Within r2SCAN+D3(BJ), sulfur dioxide (P1) (at a pressure of 1 GPa) is found to have a calculated minimum direct band gap of 3.191 eV.
Within r2SCAN, CdBeSi2P4 (I-4) is found to have a ρ_calc of 3.311 g/cm3, an avg. NN distance r_NN of 2.270 Å, a unit cell dimension a of 5.375 Å, a cell parameter along the c axis of 10.47 Å and an average distance from the Cd site to its 4 nearest neighbors of 2.499 Å.
Within SCAN, Cs2MoBr6 (cesium molybdenum bromide) (Fm-3m) is found to have a density of states N(E) averaged over approximately E_F ± 0.2 eV of 0.706 states/eV per atom, a spin polarization ratio near the Fermi energy of 100 % and a maximum atom-resolved spin moment of 1.812 Bohr magnetons.
ZnBe3S3Se (P3m1) was studied in r2SCAN+SOC, where its mean atomic volume equals 16.4 Å^3/atom.